SnS₂ (I4̄2d) by HSE06@PBE → computed band gap 2.60 eV [measured: SnS2 (P-3m1): band gap = 2.22 eV (single crystal, n-type, grown by chlorine vapor transport)]
KPtS6I (P312) by r2SCAN → computed band gap 0.28 eV
tetragonal SrMoO₄ by r2SCAN+rVV10 → computed band gap 4.14 eV
Rb₃BiSbCl₉ (P3m1), on the lattice of Cs3BiSbCl9 by HSE06@PBE → computed band gap 3.54 eV
chalcopyrite CuAlS₂ by PBE+D3(BJ) → computed band gap 1.50 eV [measured: band gap = 3.5 eV (chalcopyrite, 298 K)]
Sr₂NbTiO₆ (P4/mmm), -1.5% biaxial strain in the (001) plane, other dimensions held by PBEsol → computed band gap 0.00 eV
ordered MgSn₀.₅Ge₀.₅O₃ (R3) by PBE → computed band gap 3.40 eV
ordered AlP₀.₂As₀.₄Sb₀.₄ (Cm), +1.2% uniaxial strain along [001] by PBE → computed band gap 0.98 eV